Computed values

Compound	Symmetry	System	Theory	Remark	Result
InSb3STeSe4	Cm, monoclinic	-	r2SCAN+D3(BJ)	-	energy of formation -0.36 eV per atom
SrLi2GeS2Se2	C2, monoclinic	+2% isotropic strain within the (001) plane	PBEsol	-	energy relative to the unstrained cell 4.461 meV/atom; mean in-plane stress, positive in tension 1.588 GPa
chalcopyrite CuBSe2	I-42d, tetragonal	-4.5% isotropic strain within the (100) plane	PBEsol	without LO-TO splitting	top optical phonon 621 cm⁻¹
HgAl2SnBr4	C2/m, monoclinic	-	PET-MAD-S 1.6 (machine-learned potential)	-	highest zone-centre vibration of the computed cell 361.1 cm⁻¹
GeH	R-3m, rhombohedral	at the lattice parameters of SiH	LDA	-	theoretical band gap 1.41 eV
FeMn	Pm-3m, cubic	-	rSCAN	-	density of states within about 0.2 eV of the Fermi level 0.989 states/eV per atom; mean Fermi velocity 3.530 10⁵ m/s; spin polarisation near the Fermi level -79.50 %; largest spin moment on one atom 3.361 μB
Mg5Se2Te3	R3m, rhombohedral	-	MACE-MPA-0+D3(BJ) (machine-learned potential)	without LO-TO splitting	top optical phonon 300 cm⁻¹
CdHgC4N4SeS3	P1	-	PBEsol	-	mean electronic relative permittivity 3.461; long-wavelength refractive index (mean over directions) 1.860
LiRhF4	Cmmm, orthorhombic	+1.2% strain applied along the [010] axis	r2SCAN	-	theoretical smallest direct gap 1.926 eV
Ta2WRu	F-43m, cubic	-	r2SCAN	without LO-TO splitting	top optical phonon 199 cm⁻¹
BaMgOPo	P63mc, hexagonal	+3% isotropic strain within the (0001) plane	HSE06	-	theoretical smallest direct gap 2.612 eV; energy relative to the unstrained cell 12.85 meV/atom; mean in-plane stress, positive in tension 2.331 GPa
MoSiC2	Pmn21, orthorhombic	-	LDA	doubtful: it includes the strain energy of another functional's geometry	energy of formation 0.33 eV per atom
TiPd2Cd	P4/mmm, tetragonal	-	r2SCAN	-	density of states within about 0.2 eV of the Fermi level 0.720 states/eV per atom; mean Fermi velocity 3.651 10⁵ m/s; Drude plasma energy (mean over directions) 4.814 eV; Drude plasma energy (in the basal plane) 4.801 eV; Drude plasma energy (along c) 4.838 eV; resistivity times mean free path, ρλ (mean over directions) 10.11 10⁻¹⁶ Ω m²
CaMgZn2In	I-4m2	on the lattice of CaMgZn2Al	HSE03	-	density of states within about 0.2 eV of the Fermi level 0.407 states/eV per atom
TiAg	Pmma	-	r2SCAN	-	theoretical band gap 0.00 eV
BaCaNi	P21/m, monoclinic	-1% strain applied along the [100] axis	PBEsol+DMFT	-	largest lasting moment of a d shell in the paramagnet 0.080 μB; largest instantaneous moment of a d shell 0.882 μB; mass enhancement of the quasiparticles 1.139